DFT results

According to r2SCAN meta-GGA, a dilute Mo impurity in Sb3SiZr5 (P63/mcm) (remark: it replaces Si) has a ΔH_sol at saturation of 0.96 eV and a ΔV of 5.0 Å³ per solute atom.
At the HSE06 hybrid DFT level, the (001) surface of K4OBr2 (I4/mmm) (ending in K over Br, from the bulk band edges) shows a conduction band minimum below the vacuum level of 1.1 eV.
According to r2SCAN meta-GGA, the (021) face of Ba4O10Ru3 (Cmce) (outermost layer Ru, subsurface Ba, from the bulk band edges) has an ionization potential of 3.6 eV.
According to r2SCAN with HSE06 band edges, a Li interstitial in antifluorite Li2O (growth conditions giving the lowest defect formation energy) has an energy of defect formation with the Fermi level at the gap centre of 0.89 eV.
At the r2SCAN with HSE06 band edges level, Al at the Si position in zircon-type HfO4Si (growth conditions giving the lowest defect formation energy) (remark: further charges may be stable) shows an energy of defect formation with the Fermi level at the gap centre of -0.33 eV.
According to HSE06 hybrid DFT, La vacancy in hexagonal La2O3 (P-3m1) (remark: the host may rearrange around v_La(-1)) has a metastable (-2/-1) double acceptor level above the valence band of 2.10 eV and a metastable (-2/-1) double acceptor level below the conduction band of 3.21 eV.
According to r2SCAN+rVV10 with HSE06 band edges, Sn on In's site in Cu2InAlTe4 (I-4) has a (0/+1) donor level above the valence band of 0.80 eV, a (0/+1) donor level below the conduction band of 0.75 eV, a (-1/0) acceptor level above the valence band of 1.17 eV and a (-1/0) acceptor level below the conduction band of 0.38 eV.
In experiments on OZn (P63mc), the defect level above the valence band is 180 meV, or 0.18 eV (for N, acceptor, photoluminescence). At the PBE0 level, N at the O position in B4 OZn shows a (-1/0) acceptor level above the valence band of 1.76 eV.
According to HSE06 hybrid DFT, the vacancy-C pair (V_In–C_P) in zinc-blende InP (F-43m) (remark: C_P–v_In(0) can rearrange into a lower defect; C_P–v_In can rearrange into a lower defect; v_In(0) can rearrange into a lower defect; the host may rearrange around v_In(0); v_In can rearrange into a lower defect) has a binding energy of the complex (energy cost of separating the pair) for (C_P–V_In)⁰ from C_P⁻¹ + V_In⁰ + h⁺ of 1.88 eV.
At the HSE06 hybrid DFT level, the (10-17) face of layered LiO2Rh (R-3m) (outermost layer a half layer of Li, subsurface O, from the bulk band edges) shows a conduction band minimum below the vacuum level of 1.7 eV.
According to r2SCAN with HSE06 band edges, Ga at the Ge position in GeI6K2O18 (R-3) has a spectral width of the emission at T = 300 K (e⁻ capture, initial q = 0) of 0.74 eV.
At the HSE06 hybrid DFT level, antisite Au on the Ba sublattice in Au2BaO4 (I41/a) shows a (0/+1) donor level above the valence band of 0.17 eV, a (0/+1) donor level below the conduction band of 2.92 eV, a (-1/0) acceptor level above the valence band of 1.27 eV and a (-1/0) acceptor level below the conduction band of 1.83 eV.
According to r2SCAN meta-GGA, the P-O pair (P_Si–O_C) in 4H-CSi (P63mc) has a binding energy of the complex (energy cost of separating the pair) for (O_C–P_Si)⁺³ from O_C⁺² + P_Si⁺¹ of -1.57 eV, a binding energy of the complex (energy cost of separating the pair) for (O_C–P_Si)⁺² from O_C⁺¹ + P_Si⁺¹ of 0.22 eV and a binding energy of the complex (energy cost of separating the pair) for (O_C–P_Si)⁺¹ from O_C⁰ + P_Si⁺¹ of 1.57 eV.
According to r2SCAN+rVV10, the (100) face of BS4SbSn (P21) (outermost layer a half layer of S, subsurface B) has a specific surface energy of 0.2 J/m².
According to r2SCAN meta-GGA, the (110) face of SeZr2 (Pnnm) (outermost layer Zr, subsurface Se, Se (out of Zr2Se2) and SeZr2) has a WF of 3.6 eV.
At the r2SCAN meta-GGA level, the (102) face of Bi2Cu2O2STe (P4mm) (outermost layer O, subsurface Cu and Te) shows a WF of 3.9 eV.
According to HSE06 hybrid DFT, an O interstitial in monoclinic LaO4Ta (remark: further charges may be stable) has a (+2/+4) transition level above the valence band of 0.66 eV, a (+2/+4) transition level below the conduction band of 4.37 eV, a (0/+2) transition level above the valence band of 1.01 eV, a (0/+2) transition level below the conduction band of 4.02 eV, a (-2/0) transition level above the valence band of 2.67 eV and a (-2/0) transition level below the conduction band of 2.36 eV.
At the r2SCAN meta-GGA level, the (01-18) surface of CaVO3 (R-3c) (ending in O over CaVO) shows an azimuthally averaged tensile surface stress of -0.2 N/m.
According to HSE06 hybrid DFT, the (100) face of GdO9Ta3 (C2/m) (outermost layer 2 Ta, subsurface O, from the bulk band edges) has an ionization potential of 7.3 eV.
According to DD-RSH-CAM, a S vacancy in AuKS5 (Ibam) (Wyckoff position 16k (0.21, 0.18, 0.11)) (remark: From another starting structure this defect rearranged the whole cell, so a lower form exists, its energies are upper limits, and its levels may be wrong) has a (0/+1) donor level above the valence band of 0.41 eV and a (0/+1) donor level below the conduction band of 2.87 eV.
According to r2SCAN+rVV10 with HSE06 band edges, Li on Mg's site in Ca5MgTe6 (C2/m) has a (-1/0) acceptor level above the valence band of 0.04 eV and a (-1/0) acceptor level below the conduction band of 2.34 eV.
At the r2SCAN with HSE06 band edges level, Ga on Cu's site in CuAuGa2O4 (P-6m2) (remark: further charges may be stable) shows a number of unpaired electrons in the +2 charge state of 0.00, a number of unpaired electrons in the +1 charge state of 1 and a number of unpaired electrons in the 0 charge state of 0.00.
At the HSE06 hybrid DFT level, the (10-1) surface of Ca2RhNbO6 (P21/c) (ending in 2 O over O, from the bulk band edges) shows a conduction band minimum below the vacuum level of 3.1 eV.
According to r2SCAN meta-GGA, the (110) face of Ba2O8Sn3 (C2/m) (outermost layer O, subsurface O and Ba) has an outward displacement of the outermost O atoms relative to the slab centre of -0.40 Å.
According to r2SCAN+rVV10, a neutral Ag vacancy in chalcopyrite AgAlTe2 (in the silver-rich limit) has a ΔEf without atomic relaxation of 0.89 eV.
According to r2SCAN with HSE06 band edges, vanadium at the Zn position in F2O3WZn (Cmcm) (growth conditions giving the lowest defect formation energy) (remark: further charges may be stable) has a defect formation energy at the valence band maximum (q = +3) of -8.12 eV, a defect formation energy at the valence band maximum (q = +2) of -6.34 eV, a defect formation energy at the valence band maximum (q = +1) of -3.60 eV and a defect formation energy at the valence band maximum (q = 0) of 0.31 eV.
According to HSE06 hybrid DFT, the vacancy-C pair (V_O–C_O) in m-O2Zr has a binding energy of the complex (energy cost of separating the pair) for (C_O–V_O)⁰ from C_O⁻² + V_O⁺² of 1.66 eV, a binding energy of the complex (energy cost of separating the pair) for (C_O–V_O)⁻¹ from C_O⁻² + V_O⁺¹ of 0.95 eV and a binding energy of the complex (energy cost of separating the pair) for (C_O–V_O)⁻² from C_O⁻² + V_O⁰ of 0.26 eV.
At the r2SCAN+U level, a substitutionally disordered alloy of GdSc0.375Ti0.625O3 (Pnma) shows an atomic volume of 12 Å³/atom.
According to r2SCAN meta-GGA, a neutral Sn vacancy in BaSn2 (P-3m1) (in the tin-rich limit) has a defect formation energy of 1.2 eV.
According to r2SCAN meta-GGA, the (0001) face of GeOsZr (P-62m) (outermost layer Zr3Ge, subsurface Os3Ge2) has a WF of 3.8 eV.
At the r2SCAN with HSE06 band edges level, a P vacancy in Ca3InP3 (Pnma) (Wyckoff 4c, x = 0.25, y = 0.25, z = 0.63, in the chemical potential limit that most favors the defect) (remark: further charges may be stable) shows a defect formation energy at the valence band maximum (q = +3) of -0.07 eV, a defect formation energy at the valence band maximum (q = +2) of 0.21 eV, a defect formation energy at the valence band maximum (q = +1) of 0.24 eV, a defect formation energy at the valence band maximum (q = 0) of 1.87 eV and a defect formation energy at the valence band maximum (q = -1) of 4.04 eV.
At the r2SCAN meta-GGA level, the (110) face of Ga7InO12 (P-1) (outermost layer 3 O, subsurface InGa3O5) shows a specific surface energy of 0.6 J/m².